We ran rev-vdW-DF2 on CuI adsorbed on Al-terminated θ-CuAl2(001) precovered with 10.9 Al per nm² (surface cell area 1.46 nm²) (remark: an adsorbed state may be short-lived; it may split as it lands) and found that its q_Bader(ads) is -1.90 e, its change in surface work function after adsorption is 0.25 eV and its upper end of the adsorbate's harmonic vibrational spectrum is 171 cm⁻¹. We ran r2SCAN+rVV10 on HfCp(NMe2)3 adsorbed on chlorinated monoclinic HfO2(-111), with 2.3 terminal Cl and 6.9 bridging Cl per nm² (coverage 0.76 per nm², intact) and found that its total Bader charge summed over the adsorbate atoms, net of nuclear charge is 0.03 e and its shift in the local vacuum level above the surface upon adsorption is -0.19 eV. When CHNH adsorbed on the Al-terminated (110) surface of γ-TiAl is calculated with rev-vdW-DF2, the q_Bader(ads) is -1.94 e, the ΔΦ upon adsorption (1 adsorbate per 1.37 nm²) is -0.23 eV and the upper end of the adsorbate's harmonic vibrational spectrum is 3370 cm⁻¹. When Zr(NMe2)4 adsorbed on bare Cu(111) (intact molecule, surface coverage 0.67 nm^-2) is calculated with r2SCAN+rVV10, the total Bader charge summed over the adsorbate atoms, net of nuclear charge is 0.12 e and the Φ(with adsorbate) − Φ(without adsorbate) is -1.28 eV.